First-principles data

DFT-r2SCAN predicts that Zr2NbSe4 (No. 12) has a quadrupole coupling size (Nb) of 26.5 MHz and a highest NQR line (Nb) of 4.21 MHz. DFT-r2SCAN predicts that Ba3Zn2Sn7 (No. 65) has a reflectance (450 nm) of 53 %, a reflectance (550 nm) of 59 %, a reflectance (633 nm) of 61 % and a reflectance (650 nm) of 62 %. DFT-r2SCAN gives Zr3GeCN (No. 164) a resistivity times mean free path along worst axis of 21.0 ×10⁻¹⁶ Ω m². DFT-r2SCAN predicts that Ca2NiRhSi2 (No. 115) has a volume of 19.0 Å³/atom. DFT-r2SCAN gives ordered Na0.5Li0.5F (No. 166) a mean Bader basin volume (Na) of 7.3 Å³, a mean Bader basin volume (Li) of 3.0 Å³ and a mean Bader basin volume (F) of 14.8 Å³. r²SCAN+U predicts that manganese(II) selenite (No. 14) has an electron mass (at 23° from [10−1]) of 3.4 m_e, an electron mass (along b) of 4.1 m_e and an electron mass (at 26° from [101]) of 6.3 m_e. DFT-r2SCAN predicts that HfZr12Bi3 (No. 47) has a reflectance (450 nm) of 50 %, a reflectance (550 nm) of 58 %, a reflectance (633 nm) of 59 % and a reflectance (650 nm) of 59 %. DFT-HSE06 predicts that C12H18CdN10O10P2 (P-1) has a theoretical least direct gap of 4.31 eV and a theoretical band gap with spin-orbit coupling of 4.29 eV. DFT-r2SCAN predicts that Ca2CuAl (No. 38) has a colour CIELAB (L*) of 83, a colour CIELAB (a*) of -1, a colour CIELAB (b*) of -1 and a colour CIELAB (C*) of 1. DFT-r2SCAN gives Ca2RhZn3 (No. 166) a field gradient Vzz (Zn) of -5.16 ×10²¹ V/m², a field gradient's asymmetry (Zn) of 0.03, a quadrupole coupling size (Zn) of 15.2 MHz and a highest NQR line (Zn) of 4.56 MHz. DFT-r2SCAN gives ScCu2Ge2 (No. 139) a nearest neighbours (Ge–Ge) of 2.38 Å, a nearest neighbours (Cu–Ge) of 2.40 Å and a nearest neighbours (Sc–Ge) of 2.99 Å. r²SCAN+rVV10 gives ordered TaSe0.5S1.5 (No. 187) a log moment slope with log volume of 0.47 and a hydrostatic bulk modulus of 39.9 GPa. DFT-r2SCAN gives CrNi3Pt12 (No. 123) a magnetic moment of 0.00 μB/atom. r²SCAN+rVV10 gives Sb-121 Mossbauer data on Rb2LiGaSb2 (No. 72) an isomer shift against InSb (Sb) of 0.73 mm/s, a quadrupole coupling (Sb) of 9.59 mm/s, a field gradient Vzz (Sb) of -21.9 ×10²¹ V/m² and a field gradient's asymmetry (Sb) of 0.21. DFT-r2SCAN predicts that manganese ditelluride (No. 58) has a magnetic moment of 0.00 μB/atom. GW (G₀W₀@HSE06) gives Bi2Cu2O2TeS (No. 99) a quasiparticle weight at valence top of 0.78 and a quasiparticle weight at conduction bottom of 0.80.